DFT results

SrTiO3(100) [Pm-3m]/Sr2ZnN2(001) [I4/mmm] heterointerface by r2SCAN+rVV10 with HSE06 band edges → valence-band edge of the film above that of the substrate -1.09 eV, conduction-band edge of the film above that of the substrate 0.62 eV
Bi2GeO5(110) [Cmc2_1]/BiInO3(100) [Pna2_1] heterointerface by r2SCAN+rVV10 with HSE06 band edges → valence-band edge of the film above that of the substrate -0.45 eV
Ba3P2O8(0001) [R-3m]/SiO2(101) [P4_12_12] heterointerface by r2SCAN+rVV10 with HSE06 band edges → valence-band edge of the film above that of the substrate 3.54 eV, conduction-band edge of the film above that of the substrate 3.04 eV
RbDyS2(10-14) [R-3m]/CaPtF6(01-12) [R-3] heterointerface by r2SCAN+rVV10 with HSE06 band edges (remark: 4f levels left out) → valence-band edge of the film above that of the substrate 2.86 eV, conduction-band edge of the film above that of the substrate 1.35 eV